Computed values

amorphous In-Ga-Zn oxide (In:Ga:Zn = 3:1:1), O atom (bonded to 3 In; to 4 In without the defect; 2.84 Å from the defect) at an O vacancy holding one H (charge +1; as H on metal; the missing O was bonded to 1 In and 3 Zn; nearest metals Zn at 2.0 Å, Zn at 2.1 Å, Zn at 2.4 Å, In at 2.5 Å and In at 3.0 Å)
functional: DFT-r2SCAN
remark: not checked against measurements; a learned potential made the glass; without the cell's charged background, about 0.2 eV higher per unit of positive charge; with the core hole its sign may differ
initial-state O 1s core-level shift (CLS) from the mean O binding energy in the defect-free film: -0.06 eV
initial-state O 1s core-level shift (CLS) from the same atom's binding energy in the pristine structure: -0.24 eV

amorphous In-Zn oxide (In:Zn = 1:3), O atom (of a hydroxyl; neighbours Zn at 1.97 Å (which has 4 O), Zn at 2.07 Å (4 O), Zn at 2.15 Å (4 O); H at 1.006 Å; 1.01 Å from the defect) at interstitial H (charge +1; as a hydroxyl; nearest metals Zn at 2.4 Å, Zn at 2.5 Å, Zn at 2.6 Å, In at 2.7 Å and Zn at 2.8 Å)
functional: DFT-r2SCAN
remark: not checked against measurements; a learned potential made the glass; includes a lasting rearrangement of the glass; without the cell's charged background, about 0.2 eV higher per unit of positive charge; with the core hole its sign may differ
initial-state O 1s core-level shift (CLS) from the mean O binding energy in the defect-free film: 0.96 eV
initial-state O 1s core-level shift (CLS) from the same atom's binding energy in the pristine structure: 1.16 eV

amorphous In-Ga-Zn-O (In:Ga:Zn = 1:2:1), O atom (neighbours Ga at 1.90 Å (which has 4 O), Zn at 1.90 Å (4 O), In at 2.10 Å (6 O), In at 2.47 Å (6 O)), defect-free, quenched sample 3
functional: DFT-r2SCAN
remark: not checked against measurements; a learned potential made the glass
initial-state O 1s core-level shift (CLS) from the mean O binding energy in the defect-free film: -0.12 eV

amorphous In-Ga-Zn oxide (In:Ga:Zn = 2:1:1), O atom (bonded to 2 In and 1 Ga; 3.96 Å from the defect) at an O vacancy holding one H (charge +1; as H on metal; the missing O was bonded to 2 In and 1 Ga; nearest metals In at 2.1 Å, In at 2.4 Å, Zn at 2.6 Å, Ga at 2.7 Å and Zn at 3.1 Å)
functional: DFT-r2SCAN
remark: not checked against measurements; a learned potential made the glass; without the cell's charged background, about 0.2 eV higher per unit of positive charge; with the core hole its sign may differ
initial-state O 1s core-level shift (CLS) from the mean O binding energy in the defect-free film: 0.20 eV
initial-state O 1s core-level shift (CLS) from the same atom's binding energy in the pristine structure: 0.07 eV

low-density a-InGaZnO4 model with ρ = 5.53 g·cm⁻³, O atom (bonded to 1 In, 1 Ga and 1 Zn; 3.85 Å from the defect) at an O vacancy holding two H (charge +2; as one H on metal and a hydroxyl; the missing O was bonded to 1 In and 2 Ga; nearest metals Ga at 1.7 Å, In at 2.2 Å, Ga at 2.5 Å, Zn at 3.0 Å and Ga at 3.5 Å)
functional: DFT-r2SCAN
remark: not checked against measurements; a learned potential made the glass; without the cell's charged background, about 0.2 eV higher per unit of positive charge; with the core hole its sign may differ
initial-state O 1s core-level shift (CLS) from the mean O binding energy in the defect-free film: -0.07 eV
initial-state O 1s core-level shift (CLS) from the same atom's binding energy in the pristine structure: 0.06 eV

amorphous In-Ga-Zn-O (In:Ga:Zn = 2:2:1), O atom (bonded to 3 In and 1 Zn; 2.42 Å from the defect) at interstitial H (charge +1; as a hydroxyl; nearest metals Zn at 2.4 Å, Zn at 2.6 Å, In at 2.7 Å, In at 2.7 Å and In at 2.8 Å)
functional: DFT-r2SCAN
remark: not checked against measurements; a learned potential made the glass; without the cell's charged background, about 0.2 eV higher per unit of positive charge; with the core hole its sign may differ
initial-state O 1s core-level shift (CLS) from the mean O binding energy in the defect-free film: -0.48 eV
initial-state O 1s core-level shift (CLS) from the same atom's binding energy in the pristine structure: 0.16 eV

amorphous In-Ga-Zn-O (In:Ga:Zn = 1:1:2), O atom (bonded to 1 Ga and 2 Zn; 2.83 Å from the defect) at an O vacancy holding one H (charge +1; as H on metal; the missing O was bonded to 2 In and 2 Zn; nearest metals Zn at 1.9 Å, In at 2.1 Å, In at 2.5 Å, Zn at 3.0 Å and Ga at 3.4 Å)
functional: DFT-r2SCAN
remark: not checked against measurements; a learned potential made the glass; without the cell's charged background, about 0.2 eV higher per unit of positive charge; with the core hole its sign may differ
initial-state O 1s core-level shift (CLS) from the mean O binding energy in the defect-free film: -0.48 eV
initial-state O 1s core-level shift (CLS) from the same atom's binding energy in the pristine structure: 0.10 eV

amorphous In-Ga-Zn-O (In:Ga:Zn = 2:1:2), O atom (bonded to 2 In and 2 Zn; 3.44 Å from the defect) at interstitial H (charge -1; as a hydroxyl; nearest metals In at 2.6 Å, Zn at 2.7 Å, In at 2.7 Å, In at 2.7 Å and In at 2.8 Å)
functional: DFT-r2SCAN
remark: not checked against measurements; a learned potential made the glass; it may ionize in a larger cell; metals trap two of the electrons, and in HSE06 such forms are almost never as stable as charge +1; includes a lasting rearrangement of the glass; without the cell's charged background, about 0.2 eV higher per unit of positive charge; with the core hole its sign may differ
initial-state O 1s core-level shift (CLS) from the mean O binding energy in the defect-free film: 0.51 eV
initial-state O 1s core-level shift (CLS) from the same atom's binding energy in the pristine structure: 0.23 eV